compound, system, theory, remark, initial-state ΔBE(O 1s) vs. the O mean in the defect-free film [eV], initial-state O 1s core-level binding energy shift relative to the same atom in the defect-free structure [eV]
InGaZnO₄ quenched into the amorphous state at 270 K ps⁻¹, "O atom (of a hydroxyl; neighbours Zn at 2.03 Å (which has 4 O), In at 2.21 Å (6 O), In at 2.62 Å (6 O); H at 0.978 Å; 0.98 Å from the defect) at an O vacancy holding two H (charge +2; as one H on metal and a hydroxyl; the missing O was bonded to 1 In, 1 Ga and 2 Zn; nearest metals Ga at 1.8 Å, Zn at 2.1 Å, In at 2.3 Å, Zn at 2.5 Å and Zn at 3.3 Å)", r2SCAN, "not checked against measurements; a learned potential made the glass; without the cell's charged background, about 0.2 eV higher per unit of positive charge; with the core hole its sign may differ", 0.38, 0.83